DFT results

[PBEsol ΔSCF on r2SCAN+rVV10 geometries] silanol-terminated SiO2 (α-cristobalite, (101) face) with 4.9 single ≡Si–OH sites per nm², N atom (in C4H11NSi; bonded to 2 C and Si; accepting an H bond from O) of the adsorbed product of the step O-SiMe2(NMe2)* + H → O-SiMe(NMe2)(CH2)* + H2 (earlier: SiMe2(NMe2)2 binds at O-H and loses NMe2 as HNMe2), at a coverage of 0.61/nm² (remark: not checked against measurements; the product may have lower forms): core-level N 1s binding-energy shift (relative to N bonded to 2 C and Si in gaseous SiMe2(NMe2)2) = 0.90 eV